Calculated properties

crystal & space group & theory & frequency of the lowest Γ-point optical mode (negative values denote imaginary frequencies) [cm⁻¹] \\
\hline
PdRaBr₆ & #166 & DFT (r2SCAN) & -30.63 \\